Eu1 Pd3, film with its surfaces parallel to the (111) planes, ≈7 Å thick, Eu → Sc substitution at the outermost Eu sites | HSE06 | magnetic moment per atom 0.5 Bohr magnetons per atom
ordered TaAs1.5P0.5 [C2/m], Sb substitutional on As (8-fold site), sublattice concentration 1/18 | r2SCAN | cell parameter a 9.316 angstrom | b 3.413 angstrom | length of lattice vector c 13.42 angstrom | ⟨d⟩ from the doped site to its 8 NNs 2.893 angstrom | per-atom volume change ΔV/V0 1.013 %
ordered HfS0.25Se0.75Te [Pm], neutral Hf monovacancy (site 2 of 4), 24-atom simulation cell, with respect to the elemental phases | rVV10 (remark: doubtful: the cell, or its vacuum, may be too small for this result) | formation energy E_f 4.3 eV
C6 Cd2 N6 Ru1 [P-31m], P substitutional on N, sublattice concentration 1/18 | PBEsol (remark: doubtful: the cell isn't fully relaxed) | substitution energy E_sub 2.6 eV
layered perovskite K2NiF4, (001) slab, 19.4 Å thick layer | r2SCAN+rVV10 (remark: not the ground state) | electron affinity 1.8 eV
Al5 In1 N3 P3 [P3m1], Si substitutional on N (site 1 of 3), sublattice concentration 1/12 | PBEsol | cell parameter a 3.551 angstrom | length of lattice vector c 17.66 angstrom | ⟨d⟩ from the doped site to its 4 NNs 2.323 angstrom | per-atom volume change ΔV/V0 3.519 %
Al1 Cu1 Ni1 Ti1, film with its surfaces parallel to the (110) planes, ≈8 Å thick, Al → Pt substitution at the outermost Al sites | PBEsol | average nearest-neighbor distance 2.480 angstrom | height difference Δz between the highest and lowest atoms 6.749 angstrom | nearest-neighbour distance from a substitution site to the rest of the slab 2.592 angstrom
VRu3 [Pm-3m] | PET-OMat-S (machine-learned potential) | lowest Γ-point phonon frequency excluding acoustic modes (imaginary reported as negative) 129.7 cm^-1
In4 P4 S1 Zn1 [R3m], (11-20) slab, 6.2 Å thick layer | HSE06 | VBM depth below vacuum 5.7 eV
kyanite (Al2SiO5), In substitutional on Si (site 1 of 2), sublattice concentration 1/4 | HLE16 | net spin magnetization integrated over the cell 1 μB | maximum local spin moment 0.480 μB
ordered In0.2Ga0.8Sb [Imm2] | HSE06 | calculated minimum direct band gap 0.587 eV
α-Co [P6_3/mmc], substitutional As, sublattice concentration 1/36 | r2SCAN+rVV10 (remark: doubtful) | net spin magnetization integrated over the cell 60.15 μB